the gas-phase protolysis Ir(acac)(cod) + HCl → Ir(cod)Cl + Hacac, Hacac: acetylacetone (enol), acac: acetylacetonate, cod: 1,5-cyclooctadiene by PBE0-D3(BJ)//ωB97X-D3(BJ) (remark: the same calculation in ωB97M-V missed its lab check on activation energies; the saddle lies below the separated products) -> activation enthalpy at 298 K (from separated reactants, singlet path) 26.9 kJ/mol
the gas-phase reaction Al(C2H5)2(acac) → AlH(C2H5)(acac) + C2H4, acac: acetylacetonate by PBE0-D3(BJ) (remark: the same calculation in ωB97M-V missed its lab check on main-group barriers) -> activation enthalpy at 298 K (one step) 217.6 kJ/mol, activation entropy at 298 K and 1 bar (one step) -7 J/(mol K)
gas-phase reaction Hf(NMe2)3(StBu) → Hf(NMe2)3(SH) + Me2C=CH2 by PBE0-D3(BJ) (remark: not checked against measurements) -> activation enthalpy at 298 K (one step) 206.5 kJ/mol, activation entropy at 298 K and 1 bar (one step) 23 J/(mol K)
the gas-phase reaction Sn(iPr)(NMe2)3 → SnH(NMe2)3 + propene by ωB97M-V//PBE0-D3(BJ) (remark: not checked against measurements) -> activation enthalpy at 298 K (one step) 301.1 kJ/mol, Gibbs energy of activation at 298 K and 1 bar (one step) 303 kJ/mol, Gibbs energy of activation at 500 K and 1 bar (one step) 303 kJ/mol, Gibbs energy of activation at 700 K and 1 bar (one step) 302 kJ/mol
gas-phase reaction Si(CH3)3(N(CH3)2) + Si(OH)2(OSiH3)2 → Si(CH3)3(OSi(OH)(OSiH3)2) + HN(CH3)2, second reactant: a molecular model of a geminal silanol; surface modeled: silica by r²SCAN-D4//ωB97X-D3(BJ) (remark: not checked against measurements) -> activation enthalpy at 298 K (from separated reactants, singlet path) 19.1 kJ/mol
gas-phase ligand exchange between SiH2Cl2 and AlCl3 to form SiHCl3 and AlHCl2 by CCSD(T)//ωB97X-D3(BJ) (remark: not checked against measurements) -> activation enthalpy at 298 K (from separated reactants, singlet path) 71.7 kJ/mol
gas-phase reaction Sn(OEt)4 → SnH(OEt)3 + MeCHO by CCSD(T)//PBE0-D3(BJ) (remark: not checked against measurements) -> activation enthalpy at 298 K (one step) 195.8 kJ/mol
the gas-phase reaction Al(CH3)ClI → AlCl + CH3I by ωB97M(2)//PBE0-D3(BJ) (remark: the same calculation in ωB97M-V missed its lab check on main-group barriers; the program warned about an electronic state) -> activation enthalpy at 298 K (one step) 401.5 kJ/mol
gas-phase reaction Ti(iPr)(OMe)3 → TiH(OMe)3 + propene by CCSD(T)//PBE0-D3(BJ) (remark: not checked against measurements) -> activation enthalpy at 298 K (one step) 147.6 kJ/mol
gas-phase reaction C6H5NH2 + Si(O)(OSiH3)2 → Si(OH)(OSiH3)2(NHC6H5), second reactant: a molecular model of a silanone, which is an Si=O; surface modeled: silica by PW6B95-D3(BJ)//ωB97X-D3(BJ) (remark: not checked against measurements) -> activation enthalpy at 298 K (from separated reactants, singlet path) -86.8 kJ/mol
the gas-phase reaction Ge(NEtMe)2 → GeH(NEtMe) + MeN=CHMe by ωB97M-V//PBE0-D3(BJ) (remark: not checked against measurements) -> activation enthalpy at 298 K (one step) 152.4 kJ/mol, Gibbs energy of activation at 298 K and 1 bar (one step) 149 kJ/mol, Gibbs energy of activation at 500 K and 1 bar (one step) 147 kJ/mol, Gibbs energy of activation at 700 K and 1 bar (one step) 145 kJ/mol
the gas-phase reaction HfCl4 + HOSiH2OSiH2OH → Hf(OSiH2OSiH2OH)Cl3 + HCl, path: direct proton transfer from the second OH; second reactant: a molecular model of a pair of neighbouring silanols; surface modeled: silica by PBE0-D3(BJ)//ωB97X-D3(BJ) (remark: not checked against measurements; the saddle lies below the separated products) -> activation enthalpy at 298 K (from separated reactants, singlet path) -62.2 kJ/mol